| crystal | case | method | remark | result |
|---|---|---|---|---|
| SiH₃Cl* → SiH₃* + Cl* on the Si-terminated NiSi₂(111) surface | - | r2SCAN+rVV10//rev-vdW-DF2 | the same calculation in rev-vdW-DF2 missed its lab check | activation energy (E_a) relative to the adsorbed reactant state 0.61 eV; E_TS relative to the gas-phase reactant 0.31 eV |
| the reaction Mo(NH2)(CO)4* → Mo(NH)(CO)4* + H* on Mo/N-terminated β-Mo2N(001) | - | rev-vdW-DF2 | this method missed its lab check; only an estimate, as no saddle converged | activation energy (E_a) relative to the adsorbed reactant state 1.18 eV |
| the reaction AlH(Me-amd)* → Al(Me-amd)* + H* on Rh(111) | Me-amd: N,N'-dimethylacetamidinate | RPBE//rev-vdW-DF2 | - | activation energy (E_a) relative to the adsorbed reactant state 0.02 eV |
| CH₃C(CH₂)(CH₃)N* → CH₃C(CH₂)CH₃* + N* on the Al-terminated Al₃Ta(110) surface | - | RPBE//rev-vdW-DF2 | - | activation energy (E_a) relative to the adsorbed reactant state 0.60 eV |
| fragmentation of surface-bound SiHCH₃ into surface-bound CH₃ and SiH on the silicon-terminated (101̄1) face of MoSi₂ in its hexagonal form | - | r2SCAN+rVV10//rev-vdW-DF2 | the same calculation in rev-vdW-DF2 missed its lab check | activation energy (E_a) relative to the adsorbed reactant state 1.11 eV |
| decomposition of surface-bound SiH₄ to surface-bound SiH₃ and H on Mo(110) with 8.0 coadsorbed O atoms per nm² | slab area 1.12 × 10⁻¹⁴ cm² per cell | r2SCAN+rVV10//rev-vdW-DF2 | the same calculation in rev-vdW-DF2 missed its lab check on clean surfaces' barriers; the layer rearranges into a higher form than its reference, and a lower one may exist; an adsorbed state may be short-lived; it may split as it lands; the top lies below the separated reactants or products | activation energy (E_a) relative to the adsorbed reactant state 0.02 eV |
| O-O bond scission in adsorbed O₂ to give 2 O* on Cu(111) | - | optB88-vdW//rev-vdW-DF2 | the same calculation in rev-vdW-DF2 missed its lab check | activation energy (E_a) relative to the adsorbed reactant state 0.08 eV; E_TS relative to the gas-phase reactant -0.98 eV |
| surface reaction CCH₂CHC_ads → CCHCHC_ads + H_ads on single-crystal Ru(0001) | - | optB88-vdW//rev-vdW-DF2 | the same calculation in rev-vdW-DF2 missed its lab check | activation energy (E_a) relative to the adsorbed reactant state 0.46 eV |
| Zn(N(CH₃)₂)* → Zn* + N(CH₃)₂* on the W(110) surface | - | RPBE//rev-vdW-DF2 | - | activation energy (E_a) relative to the adsorbed reactant state 0.05 eV |
| reaction Ni(CH2CCH2)* → Ni* + CH2CCH2* on Ni-terminated δ-Ni2Si(100) (axes b < a < c) | - | r2SCAN+rVV10//rev-vdW-DF2 | the same calculation in rev-vdW-DF2 missed its lab check | activation energy (E_a) relative to the adsorbed reactant state 0.52 eV |
| CH₃C(O)CC(CH₃)O ligand transfer from adsorbed Ir(CH₃C(O)CC(CH₃)O)(acac) to the Ir(111) surface leaving adsorbed Ir(acac) | acac: acetylacetonate | rev-vdW-DF2 | this method missed its lab check | activation energy (E_a) relative to the adsorbed reactant state 0.96 eV |
| elementary step *NiO(Me-amd) → *Ni(Me-amd) + *O over Ni(111) | Me-amd: N,N'-dimethylacetamidinate | rev-vdW-DF2 | this method missed its lab check | activation energy (E_a) relative to the adsorbed reactant state 0.38 eV |
| SiCl₂I₂* → SiCl₂I* + I* on the Si-terminated Mo₃Si(110) surface | - | rev-vdW-DF2 | this method missed its lab check; the barrier may be too low, as DFT didn't follow the whole path; the saddle is mainly another motion than the bond's breaking | activation energy (E_a) relative to the adsorbed reactant state 0.31 eV; E_TS relative to the gas-phase reactant -1.84 eV |
| the reaction CH2* → CH* + H* on Si-terminated IrSi(011) (axes b < a < c) | - | RPBE//rev-vdW-DF2 | - | activation energy (E_a) relative to the adsorbed reactant state 1.28 eV |
| N(CH₃)₂* dissociation to CH₃NCH₂* + H* over Si-terminated TiSi(210) (lattice constants b < c < a) | - | RPBE//rev-vdW-DF2 | - | activation energy (E_a) relative to the adsorbed reactant state 1.08 eV |
| surface reaction CH₂CH₂OH_ads → CH₂CHOH_ads + H_ads on single-crystal Co(0001) | - | RPBE//rev-vdW-DF2 | - | activation energy (E_a) relative to the adsorbed reactant state 0.58 eV |
| loss of one I atom from adsorbed Al(CH₂CHCH₂)I₂ to the Al/Ir-terminated IrAl(110) surface, leaving Al(CH₂CHCH₂)I* and I* | - | rev-vdW-DF2 | this method missed its lab check | activation energy (E_a) relative to the adsorbed reactant state 0.17 eV; E_TS relative to the gas-phase reactant -3.55 eV |
| COH_ads → CO_ads + H_ads on aluminum-terminated theta-phase CuAl₂(001) | - | optB88-vdW//rev-vdW-DF2 | the same calculation in rev-vdW-DF2 missed its lab check | activation energy (E_a) relative to the adsorbed reactant state 0.96 eV |
| N(CH₃)₂ ligand detachment from Ti(N(CH₃)₂)(NH)* to give Ti(NH)* and N(CH₃)₂* on the N/Ti termination of TiN(100) | - | r2SCAN+rVV10//rev-vdW-DF2 | the same calculation in rev-vdW-DF2 missed its lab check; an earlier saddle may be higher | activation energy (E_a) relative to the adsorbed reactant state 1.79 eV |
| AlF* → Al* + F* on CoAl(110) (Al/Co termination) | - | r2SCAN+rVV10//rev-vdW-DF2 | the same calculation in rev-vdW-DF2 missed its lab check; the slab's lower magnetic state isn't used | activation energy (E_a) relative to the adsorbed reactant state 1.54 eV; E_TS relative to the gas-phase reactant -1.84 eV |
| reaction BBB(a) → B2(a) + B(a) on Al-terminated γ-TiAl(110) | - | rev-vdW-DF2 | this method missed its lab check; the saddle has no imaginary mode on a rigid slab; the surface itself rearranges | activation energy (E_a) relative to the adsorbed reactant state 1.27 eV |
| the reaction CH3CH(CH3)NC(CH3)NC(CH)CH3* → CH3CH(CH3)NC(CH3)N* + CH3CCH* on Co/Si-terminated CoSi(100) | - | r2SCAN+rVV10//rev-vdW-DF2 | the same calculation in rev-vdW-DF2 missed its lab check; the slab's lower magnetic state isn't used | activation energy (E_a) relative to the adsorbed reactant state 0.54 eV |
| elementary step CH₂NH* → CH₂N* + H* on the Si-terminated (011) surface of MnP-type RhSi (axes b < a < c) | - | r2SCAN+rVV10//rev-vdW-DF2 | the same calculation in rev-vdW-DF2 missed its lab check | activation energy (E_a) relative to the adsorbed reactant state 1.14 eV; E_TS relative to the gas-phase reactant -0.55 eV |
| SiH₃N(CH₃)₂(ad) → SiH₂N(CH₃)₂(ad) + H(ad) on Ni/Si-terminated NiSi(111) precovered with 2.6 × 10¹⁴ Si atoms/cm² | slab area 1.16 × 10⁻¹⁴ cm² per cell | rev-vdW-DF2 | this method missed its lab check on clean surfaces' barriers; the saddle is mainly another motion than the bond's breaking | activation energy (E_a) relative to the adsorbed reactant state 0.40 eV; E_TS relative to the gas-phase reactant -0.50 eV |